silicon (111) functionalized with a 2:1 mixed monolayer of hydrogen and SH
functional: hybrid DFT (HSE06)
surface electron affinity: 4.15 eV